Simulation summary

SnGe [F-43m], +4.5% biaxial strain in the (001) plane / r2SCAN meta-GGA / volume per atom 30.2 Å^3/atom